CF₄ adsorbate on non-crystalline Al₂O₃ with an areal density of 7.2 OH groups per nm², associative (non-dissociative) adsorption at 0.90 nm⁻² by r²SCAN+rVV10 (remark: one small patch, and a learned potential made the glass; the surface is metastable, as it has a lower form; a bond of the surface opens) -> deformation energy of the surface 0.00 eV, deformation energy of the adsorbate 0.01 eV, interaction energy of the deformed adsorbate and surface -0.42 eV, nonlocal dispersion term of the adsorption energy -0.22 eV, zero-point energy change on adsorption 0.02 eV, highest harmonic wavenumber of the adsorbate 1267 cm-1
Zr (space group P6₃/mmc), Fe solute atom at an Zr lattice site near the I2 SF on (0001) by r2SCAN -> distance from Fe to its nearest atom (on the site nearest the fault plane) 3.114 Å, distance from Fe to its nearest atom (far from the fault) 3.108 Å, relaxation volume (far from the fault) -11.0 Å³
interstitial O in non-crystalline InGaZnO₄, at a site where it rests at charge 0 as a peroxide ion, with O bonded to Ga at 1.85 Å, In at 2.28 Å, In at 2.29 Å, and O bonded to Zn at 1.96 Å, In at 2.22 Å, Fermi level at the conduction band minimum, against ½O2 by HSE06 (remark: a learned potential made the glass; not checked against measurements, and a related check on crystals missed; a single hole may be bound too weakly; one site in one model) -> formation energy (charge -1) 0.71 eV
m-HfO₂, nickel in an interstitial position by r²SCAN with HSE06 band edges (remark: a lower state may be missing; a further charge may be stable) -> highest stable charge 3 e, lowest stable charge 0.00 e
Cu (space group Fm3̄m), sheared along [001] on (110), cell otherwise free to relax by RPBE (remark: past the first instability in r2SCAN) -> true shear stress (at 21% shear strain) 12.0 GPa, true shear stress (at 24.5% shear strain) 12.9 GPa, true shear stress (at 26.8% shear strain) 13.0 GPa, true shear stress (at 28% shear strain) 13.0 GPa, true shear stress (at 29.8% shear strain) 12.7 GPa, true shear stress (at 31.5% shear strain) 12.3 GPa
gaseous Mn(OAc)2, name: bis(acetato)manganese by ωB97M-V//ωB97X-D3(BJ) (remark: not checked against measurements; a ground state's spin is unsure) -> adiabatic electron affinity 0.22 eV, anion vertical detachment energy 1.36 eV
anatase-type TiO₂ containing 1 oxygen vacancy and 2 Ti-site Al for every 8 formula units, lowest arrangement found, (101) film at -2% biaxial strain, space group P-1 by PBEsol (remark: not checked against measurements; the anatase cell is partly reconstructed; functionals give different space groups; for one orientation of the dopants) -> strain energy relative to the stress-free cell 7.8 meV per formula unit, mean in-plane stress (positive if tensile) 0.1 GPa
low quartz (SiO₂), carbon-fluorine pair (C_Si–F_O), charge 0, C1 symmetry, local vibrational mode: the 3rd highest of 4, in a phonon gap by PBEsol at r²SCAN's lattice (remark: its lab check passed, but had no case like this; may lie within the host's longitudinal optical band) -> harmonic wavenumber 890 cm-1
Sn segregated at the Σ7 (213̄0)[0001] symmetric tilt grain boundary in hcp Ru, 0.61 nm² per solute atom by r2SCAN (remark: only its sign was checked against measurements; the host has moments that may be an artifact) -> Rice-Wang change in the work of separation per solute atom (negative if embrittling) (solute at its most stable site on either fracture surface) -1.35 eV, change in the work of separation per area (solute at its most stable site on either fracture surface) -0.35 J/m²
H interstitial in an amorphous In-Ga mixed oxide (In:Ga = 1:1 by moles of metal), charge -1, hydroxyl O bonded to In at 2.18, 2.24 and 2.61 Å, next O at 1.88 Å from H by r2SCAN (remark: a learned potential made the glass; this method's wavenumbers just missed their lab check) -> harmonic O-H stretch wavenumber 3553 cm-1, O-H bond length 0.975 Å, Bader charge of H 0.57 e
gaseous CFClI⁻, singlet, anion of: chlorofluoroiodomethyl radical by ωB97X-D3(BJ) -> zero-point energy 0.166 eV
Mo(110) surface with a 1/2 ML (2×1) oxygen overlayer in threefold sites, N atom (bonded to 4 Mo of the surface) of adsorbed atomic N, surface coverage 0.89 nm⁻² by RPBE ΔSCF on r²SCAN+rVV10 geometries -> core-level N 1s binding energy (from the Fermi level, calibrated to one measured line) 397.01 eV
formation of Ta(NH₂)* and HBr* from Ta(NH₂)Br* and H* on the nitrogen-terminated (101̄1) facet of ε-TaN by RPBE//rev-vdW-DF2 (remark: this method puts whole depositions too far uphill) -> reaction energy (each species adsorbed separately) 3.03 eV
ordered Ge₀.₂₅Si₀.₇₅ (space group P4̄m2), aluminum in an interstitial position, ordered alloy, under the most favorable growth conditions for the defect, Δμ_Al = 0 eV relative to the elemental phase by r²SCAN with HSE06 band edges (remark: a lower state may be missing; the defect may not keep this charge in a larger cell; not checked against measurements) -> formation energy with Fermi level at valence band top (charge +2) 2.50 eV
amorphous Si₃N₄ surface with 4.3 NH₂ nm⁻² and 4.3 NH nm⁻², reaction N-H* + Mo(C6H6)2 → N-Mo(C6H6)(C6H6·H)*, 1.16 nm² supercell by r²SCAN+rVV10 (remark: not checked against measurements; a structure isn't fully relaxed; its edge-sharing tetrahedra may be unusually reactive; one patch of a glass that a learned potential made; the slab has a lower form) -> reaction energy (from the separated reactants to the adsorbed products) 0.22 eV
Ti(C₂H₅)F₃* + H* → TiF₃* + C₂H₆* on γ-TiAl(110) (Al termination) by harmonic transition-state theory on RPBE//rev-vdW-DF2 (remark: may include the slab's own magnetism; a much lower path may exist) -> log10 of the backward rate constant in s⁻¹ (300 °C, per site at unit coverages) 2.9